First-principles data

Task: estimate the DFT-r2SCAN result for CaZn2N2 (P2/m).
Answer: density 4.893 g/cm³, mean distance to the nearest neighbour 2.051 Å, lattice constant a 3.721 Å, lattice constant b 3.305 Å, lattice constant c 5.662 Å and β of the conventional cell 104.3 °

Task: estimate the revPBE result for MgZn5S3Se3 (P3m1).
Answer: hole mass (harmonic mean over directions) 0.416 m_e

Q: What does GW (G0W0@PBE) give for TaNbO5 (Pm) (+1% uniaxial strain along [100])?
A: The computed smallest direct gap is 3.787 eV.

Task: estimate the DFT-PBE result for SnGeSe2 (R-3m).
Answer: lattice constant a 4.135 Å, lattice constant c 20.35 Å, density 5.775 g/cm³ and mean distance to the nearest neighbour 2.895 Å

Task: estimate the DFT (LDA) result for WCrSi4 (Cmmm) (+1.6% isotropic strain within the (001) plane).
Answer: computed band gap 0.0 eV

Task: estimate the PBE+U result for Na4FeNi3O8 (C2/m).
Answer: formation energy -1.5 eV per atom

Task: estimate the PW91 result for RuCoCu4Al6 (P2/m) (pressure: 1.5 GPa).
Answer: volume 14 Å³ per atom

Task: estimate the DFT-PBE result for monoclinic AlNbO4 (C2/m) (-4.5% isotropic strain within the (001) plane).
Answer: longest distance from Al to its first shell of neighbours 2.097 Å and strain normal to the (001) plane 3.846 %